Calculated properties

compound	system	functional	remark	result
rutile stannic oxide	substitutional bismuth impurity at the tin site (BiSn), charge -1, atom: O with 2 Sn at 2.00 to 2.01 Å and 1 Bi at 2.27 Å, 2.3 Å from the defect	PBEsol ΔSCF on r²SCAN geometries	such values missed their lab check	O 1s core-level shift relative to the perfect crystal -0.88 eV
a-InGaZnO₄ (low density, 5.53 g/cc)	O atom (of those within 4 Å) whose 1s level changes most at an O vacancy holding two H (charge 0)	r²SCAN ΔSCF	not checked against measurements; a learned potential made the glass; some sites aren't minima in HSE06; some sites include a lasting rearrangement of the glass	mean shift in O 1s core-electron binding energy (ΔCEBE) across 8 sites, measured from the oxygen average in the defect-free film -0.34 eV; O 1s chemical shift with respect to the average O 1s binding energy in the defect-free film, lowest of 8 sites -0.90 eV; O 1s core-level binding energy shift relative to the O average in the defect-free film (maximum over 8 sites) 0.12 eV; 1σ spread of the O 1s core-level binding-energy shift over 8 sites 0.30 eV